DFT results

Formula  Symmetry  Method  Result
La2Pt4CuGe3  P-4m2  r²SCAN  bandgap calculated with spin–orbit coupling (SOC) 0.00 eV
CuAu-type In0.5Ga0.5P  -  r²SCAN  modulus of elasticity in shear 43.5 GPa; Young's modulus 110 GPa; Poisson's ratio ν 0.26; ρ_calc 4.47 g/cm³; bulk modulus of elasticity 76.8 GPa; A^U 0.51
Ni3VSe3S  R3m  r²SCAN  elastic modulus c11 79.4 GPa; elastic modulus c12 33.0 GPa; elastic modulus c13 31.1 GPa; elastic modulus c33 66.4 GPa; elastic modulus c44 27.5 GPa; elastic modulus c14 7.8 GPa
Y4MgIr  F-43m  r²SCAN  Im ε_inter at ħω = 3 eV 9.5; Im ε_inter at ħω = 5 eV 5.0
Ti3Rh4Ga  Pmma  r²SCAN  Im ε_inter at ħω = 0.5 eV 67; Im ε_inter at ħω = 0.75 eV 44; Im ε_inter at ħω = 1 eV 34; Im ε_inter at ħω = 1.25 eV 29; Im ε_inter at ħω = 1.5 eV 25; Im ε_inter at ħω = 2 eV 17
Na4SrF6  R-3c  r²SCAN  average volume per atom 18 Å³ per atom
YWB3  P2_1/m  r²SCAN  average volume per atom 11 Å³ per atom
V4Ir5Ga  P4/mmm  r²SCAN  electronic density of states N(E_F) with SO coupling 0.65 per eV per atom